Q: What does DFT-LDA give for rutile TiO2 codoped with 1 Y_Ti and 1 F_O per 8 f.u. (lowest-energy config. found, stress = 0, SG Cm, ideal rutile axes, a ≤ b) (remark: not checked against measurements; undoped rutile TiO2 comes out much too soft; includes local shifts around the defects)?
A: The average polar shift of Ti in the a direction is 0.041 Å, the average Ti polar off-centering along b is 0.041 Å, the average polar shift of Ti in the c direction is 0.005 Å and the P_ion (formal charges) is 10.7 μC cm⁻².

Q: What does harmonic transition-state theory on optB88-vdW//rev-vdW-DF2 give for the reaction dmbd* → CH3C(CH)C(CH2)CH3* + H* on Ru(0001) (dmbd: 2,3-dimethylbutadiene) (remark: the same calculation in rev-vdW-DF2 missed its lab check on barriers)?
A: The base-10 logarithm of the forward reaction rate constant in s⁻¹ at 200 °C is 11.4, the base-10 logarithm of the forward reaction rate constant in s⁻¹ at 300 °C is 11.7, the base-10 logarithm of the forward reaction rate constant in s⁻¹ at 400 °C is 11.9, the log₁₀(k_−1/s⁻¹), reverse step, per site with θ = 1 for each reacting adsorbate, T = 300 °C is 7.4 and the log10 of the reaction probability per gas-surface collision at 300 °C is 0.0.

Task: estimate the r2SCAN meta-GGA result for an In atom (bonded to 6 O; to 5 O without the defect; 2.71 Å from the defect) at interstitial H (charge +1; as a hydroxyl; nearest metals Zn at 2.4 Å, Zn at 2.5 Å, Zn at 2.6 Å, In at 2.7 Å and Zn at 2.9 Å) in am-InGaZnO4 (remark: such values missed their lab check, which had only other elements; a learned potential made the glass; includes a lasting rearrangement of the glass).
Answer: indium-115 quadrupolar coupling C_Q 190 MHz and quadrupolar asymmetry 0.54

Q: What does DLPNO-CCSD(T)/CBS//B3LYP-D4 plus ωB97M-V/SMD solvation give for Si(SiH3)(OH)2-H + HF (Si-H cleavage in water, Si cluster model) (3 additional explicit H₂O, etchant at 1 mol L⁻¹, associative reaction path) (remark: this method missed its lab check)?
A: The Gibbs free energy of the reactant complex relative to the separated reactants at 25 °C is 19.8 kJ mol⁻¹, the ΔG at 25 °C from the separated reactants to the first transition state (Si–F bond formation with hydrogen transfer) is 61.7 kJ mol⁻¹, the ΔGIM relative to the sum of the isolated reactants (adduct intermediate, T = 25 °C) is 53.5 kJ mol⁻¹, the Gibbs energy change from the separated reactants to transition state 2 (Si–H bond scission accompanied by hydrogen transfer) at 25 °C is 71.7 kJ mol⁻¹ and the G(product complex) − G(separated reactants) at 25 °C is -95.1 kJ mol⁻¹.

Q: What does r²SCAN+rVV10 on rescaled rev-vdW-DF2 geometries give for B in place of one N atom in the top plane of the TiN(100) surface (remark: the same calculation in rev-vdW-DF2 missed its lab check on pure metals)?
A: The substitution energy (B taken from gaseous BH3 minus 3/2 H2, N returned to gaseous NH3 minus 3/2 H2) is 0.68 eV and the ΔE_seg (this site minus the equivalent site at 4.3 Å depth) is -0.05 eV.

Q: What does r2SCAN meta-GGA give for interstitial O next to interstitial O in HfZrO4 (Pc) (polar orthorhombic phase, Hf and Zr in alternate (001) planes, charge +2, on the O site with 2 Hf at 2.04 to 2.13 Å and 1 Zr at 2.17 Å and the O site with 2 Zr at 2.04 to 2.16 Å and 1 Hf at 2.13 Å)?
A: The Bader charge on a single O atom at 1.3 Å from the defect centre is -0.66 e, the Bader charge on a single O atom at 1.5 Å from the defect centre is -0.67 e, the Bader charge on a single O atom at 1.8 Å from the defect centre is -0.72 e, the Bader charge on a single Hf atom at 2.3 Å from the defect centre is 2.62 e, the Bader charge on a single Zr atom at 2.3 Å from the defect centre is 2.66 e and the Bader charge on a single Hf atom at 2.4 Å from the defect centre is 2.63 e.

Task: estimate the HSE06 band edges on the r²SCAN+rVV10 line-up result for an orthorhombic (Pca2_1) ZrO2(001) ferroelectric capacitor with Nb(110) electrodes at zero bias (8 cation layers thick, bcc Nb strained to match the film, single domain with abrupt interfaces, polarization relative to cubic fluorite) (remark: this method missed its lab check).
Answer: electron barrier height for polarization directed away from the interface 1.39 eV, n-type SBH (polarization into the interface) 1.08 eV, φBp at the interface where P points from the electrode into the film 4.18 eV and hole SBH at the interface on the head side of the polarization vector 4.49 eV

Q: What does r²SCAN-D4//ωB97X-D3(BJ) give for gaseous Si(O)HBr (name: bromohydridooxosilicon) (remark: not checked against measurements)?
A: The vertical first electron affinity is 0.40 eV, the adiabatic EA is 1.55 eV and the anion vertical detachment energy is 2.54 eV.

Task: estimate the B3LYP-D4/C-PCM with no outer waters result for the [Bi(C2H5O7P2)(OH)(H2O)4]⁻ anion in water (distorted pentagonal bipyramidal, singlet, ligand bound by 2 phosphoryl O, protonated at alcohol O and phosphoryl O; ligand, in any protonation state: 1-hydroxyethane-1,1-diphosphonate).
Answer: internuclear distance between the most positively charged H and the O bonded to it 0.971 Å, vibrational zero-point energy 537.3 kJ mol⁻¹ and bismuth coordination number (CN) 7

Task: estimate the DD-PBE0 on HSE06 geometries result for interstitial Tc in Si (charge 0, spin 1/2, about D2d symmetry, nucleus: Si with 4 Si at 2.33 to 2.36 Å, 4.78 Å from the atom with the most spin, mean of 4 alike) (remark: sensitive to the k-mesh; the isotropic part lacks core polarization).
Answer: ²⁹Si Fermi contact term 5.34 MHz and anisotropic ²⁹Si hyperfine constant b (A∥ = a + 2b) 0.17 MHz

Task: estimate the B2GP-PLYP-D3(BJ)//ωB97X-D3(BJ) result for gaseous Hf(MeCp)Me (name: methyl(methylcyclopentadienyl)hafnium).
Answer: singlet–triplet splitting ΔEST (triplet minus singlet, no ZPE) 0.14 eV

Task: estimate the r²SCAN on PBEsol geometries result for Sn on Mo's site at the 1/2⟨111⟩ edge dislocation in Mo (Im-3m, cubic) (b = 1/2⟨111⟩, line direction ⟨112⟩, slip plane (110), defect spacing of 7.7 Å along the line) (remark: this method missed its lab check in other metals).
Answer: defect–dislocation binding energy, positive for attraction 1.12 eV

Q: What does DFT (PBEsol) give for perovskite SrHfO3 with 1 Al for Hf and 1 F for O in 8 formula units (lowest arrangement found, stress-free, space group P1) (remark: not checked against measurements)?
A: The calculated Eg is 4.05 eV.

Q: What does r2SCAN meta-GGA give for germanium interstitial in amorphous Ti37Al27C36 (relaxed from the largest voids, site-averaged) (remark: this method missed its lab check; a learned potential made the glass; other atoms move most in some hops; single hops understate the barrier to diffusion)?
A: The migration barrier of the lowest-energy single hop, relative to its starting site is 0.99 eV and the transition-state solution energy for the easiest hop, relative to bulk germanium is 1.48 eV.

Task: estimate the ωB97M-V//ωB97X-D3(BJ) result for the gas-phase dissociation SnMe3(NCO) → SnMe3 + NCO (remark: not checked against measurements).
Answer: BDE at 0 K 4.18 eV

Task: estimate the transition-state theory on HSE06-D3(BJ)//r²SCAN+rVV10 result for the reaction MoOCl3* + H2 → MoHOCl2* + HCl on amorphous HfO2 substrate with 6.7 OH sites per square nanometer bearing the surface-bound MoOCl3 and Cl fragments of a dissociated MoOCl4 molecule (supercell area 1.19 nm², p_gas = 10 Pa) (remark: not checked against measurements; a lower path may exist; one patch of a glass that a learned potential made; other bonds change too; the precursor's own reaction is doubtful; the reference surface relaxed to a lower form).
Answer: log10 of net reaction events per site per second at 150 °C, disregarding competing reactions -11.9, log10 of net reaction events per site per second at 250 °C, disregarding competing reactions -9.1, log10 of net reaction events per site per second at 350 °C, disregarding competing reactions -7.3 and log10 of net reaction events per site per second at 450 °C, disregarding competing reactions -5.9